Al3 Co1 Ni1 Rh1 Zr3 (P-6, #174); r2SCAN; mean Bader charge (Zr): 1.50 e; mean Bader charge (Co): -1.92 e; mean Bader charge (Ni): -2.99 e; mean Bader charge (Rh): -2.51 e; mean Bader charge (Al): 0.97 e
B1 Ca2 Ir2 Sn2 (C2/m, #12); r2SCAN; electrons per atom (filled shells, Ir 5d): 8.1; band centre from the Fermi level (filled shells, Ir 5d): -3.25 eV; electrons per atom (filled shells, Sn 5s): 1.5; band centre from the Fermi level (filled shells, Sn 5s): -7.90 eV; electrons per atom (filled shells, Sn 5p): 3.1; band centre from the Fermi level (filled shells, Sn 5p): -3.13 eV
Mg1 Sn1 (C2/m, #12); r2SCAN; plasma frequency: 7.00 eV; rms Fermi velocity: 11.1 ×10⁵ m/s; resistivity times mean free path: 12.1 ×10⁻¹⁶ Ω m²; lowest plasma frequency: 5.36 eV; highest plasma frequency: 8.65 eV; resistivity times mean free path along best axis: 8.89 ×10⁻¹⁶ Ω m²
Nb1 Sn1 Ti6 (Amm2, #38); r2SCAN; states at Fermi level with spin-orbit coupling: 0.81 per eV per atom